LaCu3Al2 (P6/mmm) | r2SCAN+SOC (remark: doubtful) | electronic density of states near the Fermi level (within about 0.2 eV): 0.419 states/eV per atom
YLuTa2O8 (No. 5) | r²SCAN | static k value: 19.0
Mo2TiTe6 (No. 148) | HSE12s (remark: doubtful: a missing or small moment may come from starting with too little spin, or none) | electronic density of states near the Fermi level (within about 0.4 eV): 0.376 states/eV per atom
CuAu3Ag8 (No. 12) | MACE-MPA-0 (machine-learned potential) | Debye temperature from elastic constants: 190.7 K
Cd2SSe (No. 122) | r²SCAN (remark: without LO-TO splitting) | highest Γ-point phonon frequency: 275 cm⁻¹
V2W2C3 (No. 44) | PET-OMat-S (machine-learned potential) | lowest q = 0 optical phonon frequency ν_opt (minus sign if imaginary): 75.07 cm⁻¹
Pd4SiGe (No. 74) | PBEsol | electronic density of states near the Fermi level (within about 0.4 eV): 0.198 states/eV per atom
Bi8Te3S9 (No. 6) | r2SCAN+D3(BJ) | formation energy from the elements: -0.43 eV atom⁻¹
InGa3P2Sb2 (No. 5) | HSE06 | calculated energy band gap: 1.23 eV
YScIn2N4 (R3m) | PBEsol | Debye temperature from elastic constants: 559.9 K
BSi2As (No. 122), P = 1.5 GPa | vdW-DF3-opt2 | lowest q = 0 optical phonon frequency ν_opt (minus sign if imaginary): 143.9 cm⁻¹
AgGaP2Se6 (No. 5) | r2SCAN+D3(BJ) | harmonic mean of the directional hole effective masses: 0.646 m_0 | maximum zone-centre vibrational frequency of the computational cell: 467.3 cm⁻¹